Al2Pd5Y(100) surface (I4/mmm), 10.2 Å thick layer by MACE-MPA-0 (machine-learned potential) -> surface energy γ 1.4 J/m2
PPdSm(11-20) surface (P63/mmc), 4.1 Å thick layer by DFT-PBEsol -> surface energy γ 1.4 J/m2